Formula & Space group & Case & measured & Method & Remark & Result \\
\hline
MoO$_{3}$-II & P2$_{1}$/m & atomically thin sheet, 2L & bulk MoO3 (Pnma): optical gap 3.1 eV (commercial sample, approximate, optical absorption edge) & rev-vdW-DF2 & - & calculated band gap 1.69 eV \\
NaLiSe$_{2}$ & P3m1 & - & - & PBE & - & hole mass (harmonic mean over directions) 1.012 m_e \\
tetragonal HfO$_{2}$ & - & neutral hafnium vacancy defect, 24-atom simulation cell, +1% equibiaxial strain parallel to (001) & - & LDA & - & net spin moment of the cell 4 μB; largest spin moment on one atom 0.528 μB \\
Hf$_{2}$S & P6$_{3}$/mmc & oxygen-for-sulfur substitution, site fraction 1/8 & - & SevenNet-l3i5 (machine-learned potential) & - & substitution energy -0.30 eV \\
PbAg$_2$SiS$_4$ & #39 & - & - & LDA & doubtful: it includes the strain energy of another functional's geometry & formation energy -0.35 eV/atom \\
InAlAsSb (11-20) surface & P3m1 & 13.0-Å-thick slab & - & PBEsol & - & mean distance to the nearest neighbour 2.546 Å; distance between the film's outermost nuclei 11.44 Å; shortest distance between two atoms 2.413 Å \\
Sn$_{6}$SiGeO$_{16}$ & Immm & - & - & rigid-ion Morse (force field) & - & volume 11.1 Å³/atom \\
Ti$_{3}$NbCN$_{3}$ & R3m & manganese-for-titanium substitution (site 1 of 3), site fraction 1/12 & - & PBEsol & doubtful & net spin moment of the cell 3.541 μB; largest spin moment on one atom 3.103 μB \\
A-La$_{2}$O$_{3}$ (11-20) surface & - & 9.8-Å-thick slab & La2O3 (P-3m1): electron affinity 1.9 eV & PBEsol & - & electron affinity 1.17 eV \\
α-cristobalite SiO$_{2}$ (001) surface & P4$_{1}$2$_{1}$2 & 12.4-Å-thick slab & SiO2 (phase not stated): electron affinity 0.9 eV & LDA & - & electron affinity 4.78 eV \\
Ge$_{2}$N$_{2}$O & Cmc2$_{1}$ & - & - & PBE & doubtful: it includes the strain energy of another functional's geometry & formation energy -0.45 eV/atom \\
W$_{3}$Mo$_{4}$ & C2/m & - & - & PBE & - & shortest distance between two atoms 2.739 Å \\